N_i at the core of the vacancy-type Frank partial dislocation in silicon (Fd-3m) (Burgers vector 1/3⟨111⟩, line along ⟨110⟩, fault plane (111), core structure: 5/7 ring, with every atom fourfold, one defect per 15.4 Å of line) was studied in r2SCAN meta-GGA, where its distance from N to its nearest atom (in the bulk, charge 0) equals 1.72 Å, its Löwdin charge of N (in the bulk, charge 0) equals -0.94 e, its Hirshfeld moment of N (in the bulk, charge 0) equals 0.04 μB and its relaxation volume (in the bulk, charge 0) equals 4.6 Å³.

Interstitial Fe in diamond-cubic Ge (Fd-3m) (at the measured lattice, charge +1, spin 3/2, about C3v symmetry, nucleus: Ge with 4 Ge at 2.45 to 2.52 Å and 1 Fe at 2.52 Å, 2.52 Å from the atom with the most spin, mean of 3 alike) was studied in HSE06 hybrid DFT (remark: the isotropic part lacks core polarization), where its isotropic ⁷³Ge hyperfine coupling a equals -1.06 MHz and its axial ⁷³Ge hyperfine coupling b (A∥ = a + 2b) equals 0.46 MHz.

Within r2SCAN meta-GGA, interstitial titanium in zinc blende boron phosphide (F-43m) (charge state +1, 3 unpaired electrons) is found to have an on-site force constant of Ti (in any direction) of 29.2 eV/Å².

Within optB86b-vdW on r²SCAN geometries, interstitial platinum in N6Ta5 (P63/mcm) (remark: not checked against measurements) is found to have a solution energy (against bulk Pt) of 5.29 eV.

the aqueous SiF3-Ge(GeH3)3 + HF reaction (Si–Ge cleavage, SiGe cluster model) (3 extra explicit H2O, [etchant] = 1 M, associative pathway) was studied in ωB97M-V/SMD//B3LYP-D4 (remark: this method missed its lab check; B3LYP-D4 and ωB97M-V disagree, so the saddle may be misplaced; a lower path may exist; ωB97M-V's barriers for Ge and SiGe are far above those from measured etch rates), where its gas-phase electronic part of the Gibbs energy barrier at 25 °C equals 44.2 kJ/mol, its continuum solvation part of the Gibbs energy barrier at 25 °C equals -26.2 kJ/mol, its zero-point part of the Gibbs energy barrier at 25 °C equals 4.0 kJ/mol, its thermal enthalpy part of the Gibbs energy barrier at 25 °C equals 1.5 kJ/mol and its entropic (-TΔS) part of the Gibbs energy barrier at 25 °C equals 49.4 kJ/mol.

Within harmonic transition-state theory on optB88-vdW//rev-vdW-DF2, the reaction of adsorbed EtCp with adsorbed O to form cyclo[C(CH2CH2)CHCHCHCH]* and OH* on the Ir(100) surface (remark: the same calculation in rev-vdW-DF2 missed its lab check on barriers) is found to have a log10 of the forward rate constant in s⁻¹ (200 °C, per site at unit coverages) of 2.5, a log10 of the forward rate constant in s⁻¹ (300 °C, per site at unit coverages) of 4.1, a log10 of the forward rate constant in s⁻¹ (400 °C, per site at unit coverages) of 5.2 and a log10 of the backward rate constant in s⁻¹ (300 °C, per site at unit coverages) of 1.4.

inward diffusion of N at the Pt(111) surface (the most weakly bound atom of an adsorbed layer of 10.6 N atoms/nm² (5 per cell), with the others left on the surface, from its most stable site on the surface to that up to 2.15 Å deep) was studied in BEEF-vdW + harmonic transition-state theory on rescaled rev-vdW-DF2 geometries and vibrations (remark: not checked against measurements; metastable, as a structure with two adatoms bonded lies lower), where its log10 of the rate constant in s⁻¹ (200 °C) equals -2.4, its log10 of the rate constant in s⁻¹ (300 °C) equals 0.3 and its log10 of the rate constant in s⁻¹ (400 °C) equals 2.2.

Within HSE06 on r²SCAN+rVV10 geometries, ZrO2, polar orthorhombic Pca21 structure, O sublattice 1.56% vacant with no charge compensation ((111) thin film, ε_biaxial = +2%, Zr32O63 supercell, coherent switching via Pbcm with oxygen passing through the cation layers) is found to have a calculated band gap (at the transition state) of 2.55 eV.

Within r²SCAN+rVV10, a single Al adatom on graphene under 3% of biaxial tension is found to have a distance to the nearest C atom (at its lowest site) of 2.56 Å, a height above the clean surface's outermost atom (at its lowest site) of 2.08 Å, a Bader charge (at its lowest site) of 0.83 e and a magnitude of its Hirshfeld spin moment (at its lowest site) of 0.00 μB.

Within ωB97X-D3(BJ), the activated complex in the gas-phase protolytic reaction between WF6 and PH3 that yields W(PH2)F5 and HF (singlet pathway) is found to have a H-F distance (forming bond) of 1.18 Å and a H-F Mayer bond order (forming bond) of 0.41.

The complex formed by magnesium at the zinc position and tin at the zinc position in zinc oxide (charge +1, spin 1/2, about Cs symmetry, nucleus: O with 1 Sn at 2.03 Å and 3 Zn at 2.04 Å, 2.03 Å from the atom with the most spin) was studied in r²SCAN on HSE06 geometries (remark: probably depends on the cell's size; in a test radical the isotropic part was over 25% off the all-electron value), where its isotropic ¹⁷O hyperfine coupling a equals -117 MHz and its axial ¹⁷O hyperfine coupling b (A∥ = a + 2b) equals -7.95 MHz.

Within r2SCAN meta-GGA, an O atom (bonded to 2 In and 2 Ga at 1.87 to 2.33 Å) in amorphous In-Ga oxide (In:Ga = 2:1) (defect-free, quenched sample 4) (remark: such values missed their lab check; a learned potential made the glass) is found to have a quadrupole coupling C_Q of ¹⁷O of -2.62 MHz and a field-gradient asymmetry η of 0.66.